Simulation summary

Within rev-vdW-DF2, atomic oxygen adsorbed on the silicon-terminated (101̄2) surface of TaSi₂ (O coverage 9.8 atoms/nm² (10 per cell), most weakly bound adatom at its most stable site, the rest staying adsorbed) (remark: metastable, as a structure with one of the layer's atoms under the surface lies lower) is found to have a height of O above the clean surface's top atoms of 0.14 Å, a distance from O to the nearest Si of 1.69 Å, a distance from O to the nearest Ta of 2.33 Å, a distance from O to the nearest other O of the layer of 2.38 Å and a Bader charge of O of -1.55 e.